Simulation summary

Compound; Method; Remark; Shortest adsorbate-to-substrate I–Mo bond distance [Å]; r_max(I–B), adsorbate-internal bonds [Å]; Boron–hydrogen bond length in the adsorbate [Å]
BHI2* on Mo(111); rev-vdW-DF2; some starts fell apart, so it may be short-lived; 2.87; 2.18; 1.19